DFT results

When the reaction C2H5S* + H2O → EtSH + OH* at a full inhibitor layer of ethanethiol (bound by EtSH → C2H5S* + ½ H2; 6.1 per nm²) on bare W(110) (1.48 nm² cell, gas at 10 Pa) is calculated with transition-state theory on r2SCAN+rVV10 (remark: this method missed its lab check on layers' densities and losses; the loss may only thin the layer), the log10 of the net rate per site in s⁻¹, ignoring competing reactions (150 °C) is -11.2, the log10 of the net rate per site in s⁻¹, ignoring competing reactions (250 °C) is -8.0, the log10 of the net rate per site in s⁻¹, ignoring competing reactions (350 °C) is -5.9 and the log10 of the net rate per site in s⁻¹, ignoring competing reactions (450 °C) is -4.4. When the reaction Mo(PhEt)(PhEt·H)* + H2 → Mo(PhEt·H)(H2)* + PhEt (with the co-reactant's H-H bond parted) on methylated amorphous SiO2 (a model of SiOCH), with 2.8 Si-CH3 and 1.4 OH per nm², carrying the product of O-H* + Mo(PhEt)2 → O-Mo(PhEt)(PhEt·H)* (1.45 nm² cell, gas at 10 Pa) is calculated with transition-state theory on rev-vdW-DF2//r2SCAN+rVV10 (remark: not checked against measurements; a lower path may exist; an approximate top, which may be no true saddle; its electronic state is in doubt; one patch of a glass that a learned potential made; the precursor's own reaction is doubtful; the slab may have a lower form; with estimated vibrations), the log10 of the net rate per site in s⁻¹, ignoring competing reactions (150 °C) is -13.3, the log10 of the net rate per site in s⁻¹, ignoring competing reactions (250 °C) is -10.2, the log10 of the net rate per site in s⁻¹, ignoring competing reactions (350 °C) is -8.1 and the log10 of the net rate per site in s⁻¹, ignoring competing reactions (450 °C) is -6.6.